Hf3Pd4 (R-3), neutral hafnium on the palladium site (14-fold site), cell size N_atoms = 28; r²SCAN; mean radial shift ⟨Δr⟩ of the defect's first neighbours (negative if inward) -0.004 Å; largest displacement of a host atom 0.171 Å
HfTiSe3Te (Pm), neutral selenium vacancy (site 1 of 3), cell size N_atoms = 24; r2SCAN+D3(BJ); mean radial shift ⟨Δr⟩ of the defect's first neighbours (negative if inward) 0.359 Å; largest displacement of a host atom 0.404 Å